Simulation summary

[DD-r2SCAN] monoclinic HfO2 (P21/c), C on O's site next to a vacancy of O, on the O site with 3 Hf neighbours at a mean 2.08 Å and the O site with 3 Hf neighbours at a mean 2.08 Å, net spin 1 μB at charge +3 and 0 μB at charge +2, in a metastable form at charge +2 (remark: it has rearranged away from the named sites; one charge is never the lowest (negative U); the host also self-traps holes; such values missed their lab check): vertical photoluminescence energy for hole capture at charge +2 = 2.09 eV, vertical optical transition energy for hole ionization at q = +3 = 4.53 eV
[LAK on r2SCAN geometries] amorphous 3:2:1 indium-gallium-zinc oxide, Ga atom (neighbours O at 1.84, 1.87, 1.87 and 1.92 Å; nearest metal In at 3.17 Å; 2.46 Å from the defect) at interstitial H (charge +1; as a hydroxyl; nearest metals Zn at 2.4 Å, Ga at 2.5 Å, Zn at 2.5 Å, In at 2.9 Å and In at 3.1 Å) (remark: such values missed their lab check; a learned potential made the glass): ⁷¹Ga QCC (C_Q) = 14.8 MHz, asymmetry parameter of the nuclear quadrupole interaction = 0.49
[rev-vdW-DF2] SiHI2* → SiI2* + H* on Si-terminated HfSi(210) (b < c < a) (remark: not checked against measurements; an adsorbate has partly split): reaction energy E_rxn, non-interacting separate adsorbates = 0.10 eV
[r²SCAN] interstitial hydrogen close to the interface of SiO2 with the (001) face of silicon (model 2), 1.2 Å into the Si from interface 1, bonded to 2 Si at charge +1, bonded to 1 O at charge -1 (remark: one site in one model; shallow levels aren't counted; the H stays a proton, with its electrons on the stack's own atoms): preferred charge state for a Fermi level at the Si valence-band edge = 1 e, stable charge state with the Fermi level at the conduction band minimum of Si = -1 e
[r²SCAN] amorphous 5:1:6 indium-gallium-zinc oxide, In atom (bonded to 6 O; 3.77 Å from the defect) at an O vacancy (charge 0; the missing O was bonded to 1 In and 3 Zn; nearest metals In at 1.8 Å, Zn at 1.9 Å, Zn at 2.1 Å, Zn at 2.7 Å and Zn at 3.7 Å) (remark: such values missed their lab check, which had only other elements; a learned potential made the glass): ¹¹⁵In C_Q = -201 MHz, asymmetry parameter of the nuclear quadrupole interaction = 0.66
[HSE] ZnInGaO4 (IGZO) (R3m), manganese-on-zinc substitution, modeled as ordered, net defect charge +1 e, N↑ − N↓ = 4 (remark: its small supercell probably lowers the symmetry): interatomic distance r(Mn–O) to the 5th closest O atom = 2.06 Å, spring constant along the line from manganese to the 5th closest oxygen atom = 1.8 eV/Å²
[r²SCAN] interstitial O near the interface of SiO2 on 4H-SiC(11-20), 3.5 Å into the amorphous SiO2 from interface 1, bonded to 1 O + 1 Si at charge +1, bonded to 2 Si at charge -2 (remark: one site in one model; the defect moves or rebonds away from this site; not converged with the cell's size; the same calculation in HSE06 missed its lab check): effective correlation energy U for defect charge q = 0 = 2.56 eV
[rev-vdW-DF2] α-cristobalite SiO2(101) with 4.9 single silanols per nm², band of the symmetric N-C stretch of CH3 bonded to N (2 modes per cell) at the reacting site after the step O-H* + Mo(NMe2)4 → O-Mo(NMe2)3* + HNMe2, 1.6 nm² cell (remark: not checked against measurements; the product may have lower forms): absolute IR intensity A per cell (E-field perpendicular to the surface) = 38 km/mol
[r²SCAN] Ru2Al3 (I4/mmm), Hf on Al's site, the lowest of the inequivalent sites, rich limits set by the pure elements or spontaneous vacancies, ignoring other compounds (remark: not checked against measurements): solution energy of Hf under Ru-rich conditions, relative to bulk Hf = -1.62 eV, solution energy of Hf under Al-rich conditions, relative to bulk Hf = -0.34 eV
[DD-r2SCAN] zinc-blende indium monophosphide (F-43m), phosphorus-on-indium antisite defect paired with a cadmium-on-indium substitution, lowest-energy structure taken separately for each charge: algebraically smallest eigenvalue of P_ij, the elastic dipole tensor, in the 0 charge state (positive if the crystal expands) = -8.4 eV, P_2 (q = 0), elastic dipole tensor eigenvalue with P_1 ≤ P_2 ≤ P_3 (positive for expansion) = -7.5 eV, P_1 in the 0 charge state (elastic dipole principal values ordered P_1 ≥ P_2 ≥ P_3, positive for dilatation of the crystal) = 0.7 eV
[HSE] interstitial H near the interface of amorphous HfO2 on amorphous Al2O3, 1.1 Å into the amorphous Al2O3 from interface 1, bonded to 1 O at charge +1, bonded to 1 Al + 1 Hf at charge -1 (remark: one site in one model; a metastable level; this method missed its lab check; includes rebonding): vertical charge transition level above the VBM of amorphous HfO2 (charge 0 → -1) = 4.53 eV, Franck-Condon relaxation energy in charge state -1 after the vertical transition from 0 = 2.51 eV, vertical charge transition level above the VBM of amorphous HfO2 (charge -1 → 0) = 0.16 eV, Franck-Condon relaxation energy in charge state 0 after the vertical transition from -1 = 1.87 eV, ΔQ = (Σ m_i ΔR_i²)^½ between charge states 0 and -1 = 5.6 amu^½ Å
[ωB97M-V/SMD//B3LYP-D4] aqueous cleavage of the Si-O bond of Si-OH at a bridgehead of the cage Si(OSiH2O)3SiH (a cluster model of SiO2) by OH⁻, associative pathway, 3 additional explicit waters, etchant concentration 1 mol/L (remark: this method missed its lab check): ΔG of the reactant complex vs. separated reactants (25 °C) = -17.4 kJ/mol, Gibbs free energy difference ΔG at 25 °C of transition state 1 (Si-O formation accompanied by H transfer) with respect to the sum of the isolated reactants = 46.0 kJ/mol, ΔG of the adduct intermediate with respect to the separate reactants at 25 °C = 0.4 kJ/mol, Gibbs free energy of TS2 (Si–O bond cleavage) relative to the separated reactants at 25 °C = 52.1 kJ/mol, G_rel of the product complex (25 °C, reference: infinitely separated reactants) = -18.2 kJ/mol